Simulation summary

Ta2WAl [No. 123] by PET-OMat-S (machine-learned potential) => shear modulus (Hill average) 74.30 GPa, Young's modulus (Hill average) 197.9 GPa, elastic constant C11 259.5 GPa, elastic constant C12 171.1 GPa, elastic constant C13 153.7 GPa, elastic constant C33 285.0 GPa
HfBiSb [Pma2], 2 + 2 superlattice by r2SCAN => shear modulus (Hill average) 34.94 GPa, Young's modulus (Hill average) 92.19 GPa, Poisson's ratio (Hill average) 0.320, longitudinal speed of sound in a polycrystal 3.464 km/s, transverse speed of sound in a polycrystal 1.784 km/s, elastic Debye temperature 201.6 K
cubic ZrC by PET-OMAD-S (machine-learned potential) => shear modulus (Hill average) 141.1 GPa, Young's modulus (Hill average) 351.3 GPa, elastic constant C11 493.0 GPa, elastic constant C12 97.92 GPa, elastic constant C44 112.3 GPa, Poisson's ratio (Hill average) 0.245; vs measured: shear modulus 172 GPa (single crystal, 298 K, carbon-deficient, C/Zr 0.89-0.94), Young's modulus 400 GPa (B1), C11 472 GPa (single crystal, 298 K, carbon-deficient, ZrC0.89 to ZrC0.94), C12 98.7 GPa (single crystal, 298 K, carbon-deficient, ZrC0.89 to ZrC0.94), C44 159.3 GPa (single crystal, 298 K, carbon-deficient, ZrC0.89 to ZrC0.94), Poisson's ratio 0.196 (cubic, polycrystal, 293 K)
Ta3Nb3GaPt [No. 146], (1+1) SL by PET-OMAD-S (machine-learned potential) => shear modulus (Hill average) 74.21 GPa, Young's modulus (Hill average) 196.2 GPa, highest zone-centre vibration of the computed cell 249.4 cm⁻¹, Poisson's ratio (Hill average) 0.322, longitudinal speed of sound in a polycrystal 4.598 km/s, transverse speed of sound in a polycrystal 2.356 km/s
ZnCN2 [R-3m] by rVV10 => shear modulus (Hill average) 31.52 GPa, Young's modulus (Hill average) 86.47 GPa, elastic constant C11 143.5 GPa, elastic constant C12 66.66 GPa, elastic constant C13 75.27 GPa, elastic constant C33 376.4 GPa
Ag2AuIn [No. 156] by PET-OMAD-S (machine-learned potential) => shear modulus (Hill average) 25.05 GPa, Young's modulus (Hill average) 69.37 GPa, elastic constant C11 120.2 GPa, elastic constant C12 86.02 GPa, elastic constant C13 85.67 GPa, elastic constant C33 152.1 GPa
ordered K0.5Na0.5CuTe0.5Se0.5 [No. 156], (1+1) SL by PBEsol => shear modulus (Hill average) 21.10 GPa, Young's modulus (Hill average) 53.30 GPa, highest zone-centre vibration of the computed cell 227.0 cm⁻¹, Poisson's ratio (Hill average) 0.263, longitudinal speed of sound in a polycrystal 3.765 km/s, transverse speed of sound in a polycrystal 2.135 km/s
CuInSeS [No. 6], (2+2) SL by r2SCAN => shear modulus (Hill average) 25.14 GPa, Young's modulus (Hill average) 67.08 GPa, Poisson's ratio (Hill average) 0.334, longitudinal speed of sound in a polycrystal 4.378 km/s, transverse speed of sound in a polycrystal 2.186 km/s, elastic Debye temperature 257.4 K
ordered BaMg2Zn0.5Cd0.5Au [No. 99], (1+1) SL by SevenNet-0 (machine-learned potential) (remark: doubtful: it relaxed to a cell whose proportions differ from the given one's by over 8%) => shear modulus (Hill average) 10.15 GPa, Young's modulus (Hill average) 27.75 GPa, Poisson's ratio (Hill average) 0.366, longitudinal speed of sound in a polycrystal 2.903 km/s, transverse speed of sound in a polycrystal 1.332 km/s, elastic Debye temperature 148.3 K
ordered Sn0.5Ge0.5S0.5Te0.5 [No. 160] by MACE-MPA-0 (machine-learned potential) => shear modulus (Hill average) 14.55 GPa, Young's modulus (Hill average) 38.31 GPa, elastic constant C11 66.63 GPa, elastic constant C12 24.27 GPa, elastic constant C13 25.74 GPa, elastic constant C33 38.88 GPa
Ta2CoAgCu4 [No. 11], (2+2) SL by EAM (force field) => shear modulus (Hill average) 47.23 GPa, Young's modulus (Hill average) 127.3 GPa, Poisson's ratio (Hill average) 0.348, longitudinal speed of sound in a polycrystal 4.135 km/s, transverse speed of sound in a polycrystal 1.998 km/s, elastic Debye temperature 279.2 K
Cd2SeS [P3m1], 2 + 2 superlattice by PBEsol => shear modulus (Hill average) 15.97 GPa, Young's modulus (Hill average) 43.78 GPa, Poisson's ratio (Hill average) 0.371, longitudinal speed of sound in a polycrystal 3.844 km/s, transverse speed of sound in a polycrystal 1.742 km/s, elastic Debye temperature 196.1 K
Ir2PtNi [No. 119] by PET-OMat-S (machine-learned potential) => shear modulus (Hill average) 122.8 GPa, Young's modulus (Hill average) 320.1 GPa, elastic constant C11 389.6 GPa, elastic constant C12 220.1 GPa, elastic constant C13 198.5 GPa, elastic constant C33 423.4 GPa
AlGaN2 [R3m], 2 + 2 superlattice by PET-MAD-S 1.6 (machine-learned potential) => shear modulus (Hill average) 121.0 GPa, Young's modulus (Hill average) 300.5 GPa, Poisson's ratio (Hill average) 0.241, Vickers hardness (empirical estimate) 18.28 GPa, longitudinal speed of sound in a polycrystal 8.649 km/s, transverse speed of sound in a polycrystal 5.051 km/s
ordered Al0.5In0.5Se [No. 123], (1+1) SL by MACE-MPA-0 (machine-learned potential) => shear modulus (Hill average) 20.24 GPa, Young's modulus (Hill average) 52.87 GPa, Poisson's ratio (Hill average) 0.306, longitudinal speed of sound in a polycrystal 3.695 km/s, transverse speed of sound in a polycrystal 1.953 km/s, elastic Debye temperature 227.1 K
YCoBi2 [No. 129] by MACE-MPA-0 (machine-learned potential) => shear modulus (Hill average) 27.34 GPa, Young's modulus (Hill average) 72.02 GPa, elastic constant C11 109.9 GPa, elastic constant C12 52.79 GPa, elastic constant C13 34.98 GPa, elastic constant C33 126.3 GPa
HfTiWAl2Ga [P2/m], 2 + 2 superlattice by PET-OMat-S (machine-learned potential) => shear modulus (Hill average) 79.71 GPa, Young's modulus (Hill average) 201.0 GPa, Poisson's ratio (Hill average) 0.261, longitudinal speed of sound in a polycrystal 5.310 km/s, transverse speed of sound in a polycrystal 3.021 km/s, elastic Debye temperature 389.5 K
MgAl2Se4 [No. 111] by PET-OMAD-S (machine-learned potential) => shear modulus (Hill average) 19.25 GPa, Young's modulus (Hill average) 49.84 GPa, elastic constant C11 61.34 GPa, elastic constant C12 44.23 GPa, elastic constant C13 26.42 GPa, elastic constant C33 53.23 GPa
V6GaNi [No. 200], (1+1) SL by PET-OMat-S (machine-learned potential) => shear modulus (Hill average) 72.80 GPa, Young's modulus (Hill average) 191.4 GPa, highest zone-centre vibration of the computed cell 324.0 cm⁻¹, Poisson's ratio (Hill average) 0.315, longitudinal speed of sound in a polycrystal 6.274 km/s, transverse speed of sound in a polycrystal 3.261 km/s
Pt2NiGa [No. 139] by SevenNet-l3i5 (machine-learned potential) => shear modulus (Hill average) 50.88 GPa, Young's modulus (Hill average) 140.5 GPa, elastic constant C11 245.2 GPa, elastic constant C12 170.0 GPa, elastic constant C13 174.7 GPa, elastic constant C33 242.0 GPa
ThSi2-type USi2 by PET-OMat-S (machine-learned potential) => shear modulus (Hill average) 52.68 GPa, Young's modulus (Hill average) 138.3 GPa, elastic constant C11 170.9 GPa, elastic constant C12 125.3 GPa, elastic constant C13 94.52 GPa, elastic constant C33 150.3 GPa
InSnCu2 [No. 187], (1+1) SL by PET-OMAD-S (machine-learned potential) => shear modulus (Hill average) 26.39 GPa, Young's modulus (Hill average) 71.70 GPa, highest zone-centre vibration of the computed cell 238.1 cm⁻¹, Poisson's ratio (Hill average) 0.358, longitudinal speed of sound in a polycrystal 3.811 km/s, transverse speed of sound in a polycrystal 1.790 km/s
InCrFBrCl [No. 47], (1+1) SL by CHGNet 0.3.0 (machine-learned potential) (remark: doubtful: it relaxed to a cell whose proportions differ from the given one's by over 8%) => shear modulus (Hill average) 8.89 GPa, Young's modulus (Hill average) 24.12 GPa, highest zone-centre vibration of the computed cell 452.6 cm⁻¹, Poisson's ratio (Hill average) 0.357, longitudinal speed of sound in a polycrystal 3.144 km/s, transverse speed of sound in a polycrystal 1.482 km/s
CoPdMnNi [No. 156], (3+3) SL by SevenNet-l3i5 (machine-learned potential) => shear modulus (Hill average) 73.73 GPa, Young's modulus (Hill average) 201.4 GPa, Poisson's ratio (Hill average) 0.365, longitudinal speed of sound in a polycrystal 6.048 km/s, transverse speed of sound in a polycrystal 2.784 km/s, elastic Debye temperature 405.9 K
MnFePtNi3 [No. 47], (1+1) SL by PET-OMat-S (machine-learned potential) => shear modulus (Hill average) 68.12 GPa, Young's modulus (Hill average) 180.8 GPa, Poisson's ratio (Hill average) 0.327, longitudinal speed of sound in a polycrystal 4.947 km/s, transverse speed of sound in a polycrystal 2.508 km/s, elastic Debye temperature 362.4 K
MnIrPt2 [No. 123] by PET-OMat-S (machine-learned potential) (remark: not the ground state) => shear modulus (Hill average) 115.8 GPa, Young's modulus (Hill average) 291.5 GPa, elastic constant C11 308.2 GPa, elastic constant C12 150.4 GPa, elastic constant C13 145.4 GPa, elastic constant C33 316.7 GPa
PdAgAuSe [C2/m], 2 + 2 superlattice by PET-OMAD-S (machine-learned potential) => shear modulus (Hill average) 16.44 GPa, Young's modulus (Hill average) 46.59 GPa, Poisson's ratio (Hill average) 0.417, longitudinal speed of sound in a polycrystal 3.164 km/s, transverse speed of sound in a polycrystal 1.194 km/s, elastic Debye temperature 154.9 K
Lu2NiIrAl4 [No. 38], (1+1) SL by MACE-MPA-0 (machine-learned potential) => shear modulus (Hill average) 54.09 GPa, Young's modulus (Hill average) 138.7 GPa, highest zone-centre vibration of the computed cell 351.2 cm⁻¹, Poisson's ratio (Hill average) 0.282, longitudinal speed of sound in a polycrystal 4.619 km/s, transverse speed of sound in a polycrystal 2.543 km/s
HfZr6In [P-6m2] by PET-OMat-S (machine-learned potential) => shear modulus (Hill average) 32.67 GPa, Young's modulus (Hill average) 87.66 GPa, elastic constant C11 133.9 GPa, elastic constant C12 77.05 GPa, elastic constant C13 61.14 GPa, elastic constant C33 163.4 GPa
ordered Sn0.5Ge0.5O2 [No. 65], (1+1) SL by PBEsol => shear modulus (Hill average) 105.1 GPa, Young's modulus (Hill average) 270.3 GPa, Poisson's ratio (Hill average) 0.286, longitudinal speed of sound in a polycrystal 7.318 km/s, transverse speed of sound in a polycrystal 4.008 km/s, elastic Debye temperature 601.9 K
HfIn3 [No. 139] by PET-OMat-S (machine-learned potential) => shear modulus (Hill average) 32.15 GPa, Young's modulus (Hill average) 84.91 GPa, elastic constant C11 127.3 GPa, elastic constant C12 52.14 GPa, elastic constant C13 52.57 GPa, elastic constant C33 141.5 GPa
Ru3AsP [No. 156], (1+1) SL by PET-OMAD-S (machine-learned potential) => shear modulus (Hill average) 59.98 GPa, Young's modulus (Hill average) 164.4 GPa, highest zone-centre vibration of the computed cell 364.0 cm⁻¹, Poisson's ratio (Hill average) 0.370, longitudinal speed of sound in a polycrystal 5.525 km/s, transverse speed of sound in a polycrystal 2.509 km/s